* LiPbPuBr₆ (lithium lead plutonium bromide) (#163): r2SCAN+U formation energy -1.61 eV/atom
* MnNi4Pt7 (P-1): r²SCAN formation energy -0.19 eV/atom
* W₃Mo intermetallic (#123): r²SCAN formation energy 0.00 eV/atom
* Cu₂GeF₈ (#12): r2SCAN+U+rVV10 formation energy -2.16 eV/atom
* CuS₂O₇ (#2): r2SCAN+U formation energy -1.32 eV/atom
* PtGeS₄ (#12): r2SCAN+rVV10 formation energy -0.43 eV/atom
* Sc6PdIn2 (P-62m): r²SCAN formation energy -0.52 eV/atom
* RbPb₂YCl₈ (rubidium lead yttrium chloride) (#10): r2SCAN+rVV10 formation energy -1.97 eV/atom